Calculated properties

Ir₂Ni₁₀CuAu₃ [Pmmm, orthorhombic] / DFT-PBEsol / volume: 12 Å³ per atom
RbCl₂ [I4/mmm, tetragonal], (100) slab, slab thickness = 6.7 Å / DFT-PBEsol / surface energy: 0.3 J/m²
FeCo₅Ni₁₂ [Cmmm, orthorhombic], (100) slab, slab thickness = 10.4 Å / DFT-r2SCAN / density of states within about 0.2 eV of the Fermi level: 0.898 states/eV per atom / spin polarisation near the Fermi level: -74.26 % / largest spin moment on one atom: 3.066 μB
ZrIr₂In [P4/mmm, tetragonal], neutral Zr vacancy, 32 atoms/cell / r2SCAN-L / density of states within about 0.4 eV of the Fermi level: 0.356 states/eV per atom
Pd₂AuZn, (110)-oriented film, thickness ≈ 9 Å, Ag substituted for the outermost Au / DFT-HSE06 / work function: 4.5 eV
LuAgTe₂ [P4̄2₁m, tetragonal], (100) slab, slab thickness = 13.7 Å / r2SCAN+SOC (remark: doubtful: it includes the strain energy of another functional's geometry) / surface energy: 0.5 J/m²
barium sulphate [Pnma, orthorhombic], neutral Ba vacancy, 48 atoms/cell / DD-PBE0 / theoretical widest gap near the Fermi level: 7.807 eV / theoretical gap between filled and empty levels: 1.112 eV / net spin moment of the cell: 2 μB / largest spin moment on one atom: 0.425 μB
Mg₃Ag₂Ga₄Al₂ [P3̄m1, trigonal], (101̄0) slab, slab thickness = 7.6 Å / BEEF-vdW / work function: 4.4 eV